* Pb$_{6}$S$_{2}$Se$_{3}$Te (space group P$\bar{3}$m1, no. 164), neutral V$_{Se}$ (site 1 of 2), supercell of 48 atoms: DD-RSH-CAM calculated largest gap near E$_{F}$ 0.506 eV, calculated highest occupied to lowest unoccupied eigenvalue gap 0.506 eV
* (001)-oriented Ti$_{2}$Rh surface (space group Cmcm, no. 63), 10.9 Å slab: GGA-PBEsol WF 4.4 eV
* (010)-oriented PbFe$_{2}$SnO$_{6}$ surface (space group Pmn2$_{1}$, no. 31), 11.0 Å slab: HSE (remark: not the ground state; doubtful) calculated electronic band gap 2.0 eV
* In$_{4}$Ga$_{3}$Sb$_{7}$ (space group R3, no. 146), neutral V$_{Sb}$ (site 1 of 3), supercell of 28 atoms: LDA (remark: doubtful) total spin magnetic moment of the cell 0.219 μB, maximum local spin moment 0.025 μB